Task: estimate the RPBE on rescaled rev-vdW-DF2 geometries result for a substitutional Ti impurity at a lattice site 3.0 Å beneath the (100) surface of Mo (remark: the same calculation in rev-vdW-DF2 missed its lab check on pure metals).
Answer: substitution energy of Ti for Mo relative to bulk Ti and bulk Mo -0.84 eV and segregation energy relative to the equivalent site 4.6 Å below the surface (negative if this site is favored) -0.33 eV